Simulation summary

Compound  Symmetry  Case  Method  E<sub>f</sub> [eV per atom]
CuFePt<sub>2</sub>  I4/mmm  -  r²SCAN  -0.33
Br<sub>3</sub>CsHg  P6<sub>3</sub>/mmc  -  r²SCAN  -1.17
K2MgTiSe4  Fddd  -  GGA-PBE  -1.24
Mg13TlPb5  Pmmm  -  r²SCAN  -0.12
AlO<sub>4</sub>SiTl  Pnma  -  r²SCAN  -2.71
NTi<sub>3</sub>Tl  Pm-3m  -  GGA-PBE  -0.75
CFe<sub>7</sub>Mn  I-4m2  -  r²SCAN  0.10
Pb2P2Se6  P21/c  -  r²SCAN  -0.42
Ti<sub>2</sub>CH<sub>2</sub>  P-3m1  -  r²SCAN  -0.84
CrGa  Fd-3m  -  HSE06+D3  -0.04
As<sub>2</sub>Ca<sub>5</sub>Sb  I4/mcm  -  GGA-PBE  -1.08
AsFeNTh  P4/nmm  -  r²SCAN  -1.25
K2Cu2NiO4  C2/m  -  r²SCAN  -1.12
CoPS  P2<sub>1</sub>/c  NSP calculation  r²SCAN  -0.61
AgIMnSe  Cc  -  r²SCAN  -0.55
Rb2NiVCl6  Fm-3m  -  r2SCAN+U  -1.68
NbTe<sub>4</sub>Tl<sub>3</sub>  I-43m  -  r²SCAN  -0.42
CI<sub>2</sub>Lu<sub>2</sub>  Ibam  -  r2SCAN+rVV10  -0.94
RaNiMn2O6  Cm  -  r²SCAN  -2.14
MnO<sub>4</sub>Sn  P-42<sub>1</sub>m  -  r2SCAN+U  -1.85
V2Cl5F  Fdd2  -  r2SCAN+U  -1.76
IrLiSnTh  F-43m  -  r²SCAN  -0.72
ScSi<sub>3</sub>Y  Pmma  -  r²SCAN  -0.67
spinel Al<sub>2</sub>S<sub>4</sub>Zn  -  -  GGA-PBE  -1.03
LiTiIn2  P4/mmm  -  r²SCAN  -0.29
YFeCo2Ni2  Cmmm  -  r²SCAN  -0.15
AuCdSn<sub>3</sub>  R3m  -  r²SCAN  -0.02
BaCu<sub>2</sub>Se<sub>2</sub>  I4/mmm  -  HSE  -1.08
LuAcS3  Pnma  -  r2SCAN+rVV10  -2.48
ilmenite-type CaPbO3  R-3  -  r2SCANh  -1.94
Ba2CaMoO6  I4/m  -  r²SCAN  -2.95
AgHgInI6  C2  -  GGA-PBE  -0.39